{"formula": "MgWS4", "sg": "P2/c", "case": "-4.5% biaxial strain in the (100) plane, other dimensions held", "xc": "DFT (r2SCAN)", "lowest optical phonon at the zone centre (negative if imaginary) [cm⁻¹]": 43.65}
{"formula": "monoclinic Al4In3SbAs6", "sg": "Cm, No. 8", "xc": "DFT (PBEsol)", "mean electron mass [m_e]": 0.05}
{"formula": "CaZnAl", "sg": "F-43m", "xc": "hybrid DFT (HSE06)", "bulk modulus [GPa]": 42}
{"formula": "RhPt5", "sg": "C2/m", "xc": "hybrid DFT (HSE06)", "density of states within about 0.2 eV of the Fermi level [states/eV per atom]": 1.274, "shear modulus (Hill average) [GPa]": 35.25, "Young's modulus (Hill average) [GPa]": 101.5, "Poisson's ratio (Hill average)": 0.439, "longitudinal speed of sound in a polycrystal [km/s]": 4.016, "transverse speed of sound in a polycrystal [km/s]": 1.325}
{"formula": "rhombohedral ordered Ga0.8Al0.2P", "sg": "R3m, No. 160", "xc": "hybrid DFT (HSE06)", "computed band gap [eV]": 2.3}
{"formula": "ScAgCuSi", "sg": "F-43m", "xc": "LAK", "density of states within about 0.2 eV of the Fermi level [states/eV per atom]": 0.288, "mean Fermi velocity [10⁵ m/s]": 7.830}
{"formula": "tetragonal PbLiSb", "sg": "P4/nmm, No. 129", "xc": "mBEEF", "energy of formation [eV/atom]": -0.3}
{"formula": "monoclinic Hg2Mg4Se4TeS", "sg": "Cm, No. 8", "xc": "PET-MAD-S 1.6 (machine-learned potential)", "shear modulus (Hill average) [GPa]": 16.14, "Young's modulus (Hill average) [GPa]": 43.31, "Poisson's ratio (Hill average)": 0.342, "longitudinal speed of sound in a polycrystal [km/s]": 3.728, "transverse speed of sound in a polycrystal [km/s]": 1.826, "elastic Debye temperature [K]": 201.4}